isolated Ti adatom on strained Ir(111) (in-plane ε$_{xx}$ = ε$_{yy}$ = −3%) / r²SCAN+rVV10 / nearest Ir neighbor distance at the minimum-energy binding site 2.37 Å / vertical distance above the outermost atom of the clean surface, at the minimum-energy site 1.88 Å / Bader charge at the most stable site 1.34 e / adatom local spin magnetic moment, magnitude, by Hirshfeld analysis at the energetically most favourable site 0.00 μ_B / relative energy of the hcp site with respect to the fcc site -0.172 eV